Simulation summary

MgHgSn2P4 [I-4] (-0.8% uniaxial strain along [001]) was studied in GGA-PBEsol, where its calculated band gap equals 0.52 eV. RbInO<sub>2</sub> [No. 166] was studied in DFT-LDA, where its calculated band gap equals 2.02 eV. Mg<sub>2</sub>Sc<sub>2</sub>Ag<sub>3</sub> [No. 166] (fixed Mg<sub>2</sub>Sc<sub>2</sub>Pt<sub>3</sub> cell) was studied in HSE, where its calculated band gap equals 0.00 eV. Within PET-OMat-S (machine-learned potential), IrCo<sub>2</sub>GeSi<sub>2</sub> [No. 99] (remark: without LO-TO splitting) is found to have an ω<sub>max</sub>(Γ) of 376 cm⁻¹.